Calculated properties

## monoclinic Sr2GeO4 (P21/m), 2 GPa
vdW-DF3-opt1 results
calculated E_g (direct): 3.788 eV

## monoclinic C4Te6 (P21/c)
DSH results
calculated E_g (direct): 1.041 eV

## chalcopyrite BeSiN2, 10 GPa
DFT-HSE06 results
calculated E_g (direct): 4.895 eV

## monoclinic MgCrO4 (P21/c), lattice parameters set to MgMoO4 values
DFT-r2SCAN results
calculated E_g (direct): 3.054 eV

## trigonal ordered Mg0.75Cd0.25O (P3m1)
DFT-PBEsol results
calculated E_g (direct): 1.147 eV

## rhombohedral LuCoH6 (R-3m), lattice parameters set to LaCoH6 values
WC results
calculated E_g (direct): 1.843 eV

## trigonal Zr3Sn2S5Se5 (P3m1)
SOGGA results
calculated E_g (direct): 0.887 eV

## trigonal MgCu2Se2 (P-3m1)
GW (G0W0@HSE06) results
calculated E_g (direct): 1.552 eV

## tetragonal Na2LiPSe4 (I-4)
DFT-PBEsol results
calculated E_g (direct): 1.316 eV

## orthorhombic GaAl2As3 (Imm2), 3 GPa
B3PW91 results
calculated E_g (direct): 2.873 eV

## cubic Pb2AlNbO6 (Fm-3m)
PBEsol0 results
calculated E_g (direct): 4.918 eV

## tetragonal MgAl2Se4 (I-42m)
DD-r²SCANH results
calculated E_g (direct): 3.879 eV

## Li2AgAsS4 (I-42m)
DFT-r2SCAN results
calculated E_g (direct): 2.146 eV

## tetragonal ordered Cs0.25K0.75H (I4/mmm)
HISS results
calculated E_g (direct): 3.954 eV

## trigonal HfZr2S3Se3 (P3m1)
HSE06+D3(BJ) results
calculated E_g (direct): 2.019 eV
m_h* (harmonic average over directions): 0.317 mₑ

## triclinic ordered Mg0.5Zn0.5SnP1.5Sb0.5 (P1)
DFT-HSE06 results
calculated E_g (direct): 1.232 eV